Computed values

Task: estimate the PBEsol, of the electrons alone result for Na$_2$LiF$_3$ [#164].
Answer: refractive index 1.398 and double refraction 0.001

Q: What does r2SCAN+rVV10 give for ZrTiCu [#107]?
A: The crystal density is 6.58 g/cc, the formation energy ΔE$_{cp}$ relative to the most competing phases is 16 meV/atom, the atomization energy per atom is 5.11 eV/atom and the density of states at the Fermi level is 0.49 per eV per atom.

Q: What does r²SCAN give for LiCaF$_3$ [#221]?
A: The volume is 10 Å3/atom.

Task: estimate the r2SCAN+D4 result for TeSe [P3221].
Answer: lowest optical phonon frequency at Γ 47 cm^-1 and frequency of the highest optical mode at the Γ point (LO–TO splitting included) 186 cm^-1